Simulation summary

We ran HSE06 on r²SCAN+rVV10 geometries on a free-standing (100) film of 6 cation layers cut from antipolar orthorhombic (Pbca) HfO2 (indexed on a 10.0 × 5.2 × 5.0 Å cell, with 3 H2O taken up on each face per 26 Å² cell) (remark: not checked against measurements; the bare film is only metastable; some molecules are loosely bound and turn easily; sensitive to the arrangement of H) and found that its Δ(E_vac − E_VBM) relative to the bare film (bulk VBM, mean of the two faces) is -0.02 eV.